Computed values

V3PtB4 (Pmmm) was studied in r²SCAN, where its magnitude of the Pt spin magnetic moment with spin-orbit coupling equals 0.13 μB and its total ms (with SOC) equals 1.06 μB per formula unit.
Within r²SCAN, La5SnGe2 (I4/mcm) is found to have a magnitude of the La spin magnetic moment with spin-orbit coupling of 0.20 μB and a total ms (with SOC) of 2.77 μB per formula unit.